{"compound": "Sc5Sb4S", "space_group": "R-3m", "method": "r2SCAN+rVV10", "second-largest principal plasma energy ħω_p as a fraction of the largest": 1, "total solar absorptance of a smooth, flat surface [%]": 56, "visible light transmission (VLT) at 200 nm film thickness [%]": 0.00, "Q_LSP (−ε′/ε″) at 555 nm": 0.00, "R(555 nm) [%]": 44, "polarization-dependent reflectance difference (555 nm) [points]": 0}
{"compound": "Zr3AlC2 MAX phase", "space_group": "P63/mmc", "method": "r2SCAN+rVV10", "second-largest principal plasma energy ħω_p as a fraction of the largest": 1, "total solar absorptance of a smooth, flat surface [%]": 50, "visible light transmission (VLT) at 10 nm film thickness [%]": 29, "Q_LSP (−ε′/ε″) at 633 nm": 0.00, "R(633 nm) [%]": 45, "polarization-dependent reflectance difference (633 nm) [points]": 12}
{"compound": "ZrTi3N", "space_group": "Cmcm", "method": "r2SCAN", "second-largest principal plasma energy ħω_p as a fraction of the largest": 0.68, "total solar absorptance of a smooth, flat surface [%]": 42, "visible light transmission (VLT) at 10 nm film thickness [%]": 20, "Q_LSP (−ε′/ε″) at 633 nm": 0.00, "R(633 nm) [%]": 58, "polarization-dependent reflectance difference (633 nm) [points]": 10}
{"compound": "Sr2Rh12Si7", "space_group": "P-6", "method": "r2SCAN", "second-largest principal plasma energy ħω_p as a fraction of the largest": 0.67, "total solar absorptance of a smooth, flat surface [%]": 42, "visible light transmission (VLT) at 10 nm film thickness [%]": 23, "Q_LSP (−ε′/ε″) at 633 nm": 0.08, "R(633 nm) [%]": 56, "polarization-dependent reflectance difference (633 nm) [points]": 3}
{"compound": "TaGe", "space_group": "P213", "method": "r2SCAN", "second-largest principal plasma energy ħω_p as a fraction of the largest": 1, "total solar absorptance of a smooth, flat surface [%]": 48, "visible light transmission (VLT) at 10 nm film thickness [%]": 24, "Q_LSP (−ε′/ε″) at 633 nm": 0.00, "R(633 nm) [%]": 49, "polarization-dependent reflectance difference (633 nm) [points]": 0}
{"compound": "CaNi4O6", "space_group": "Cmcm", "method": "r2SCAN+rVV10", "remark": "only rough, in a semimetal", "second-largest principal plasma energy ħω_p as a fraction of the largest": 0.75}
{"compound": "Cu2MnAl Heusler alloy", "space_group": "Fm-3m", "method": "r2SCAN", "second-largest principal plasma energy ħω_p as a fraction of the largest": 1, "total solar absorptance of a smooth, flat surface [%]": 35, "visible light transmission (VLT) at 200 nm film thickness [%]": 0.00, "Q_LSP (−ε′/ε″) at 555 nm": 0.66, "R(555 nm) [%]": 50, "polarization-dependent reflectance difference (555 nm) [points]": 0}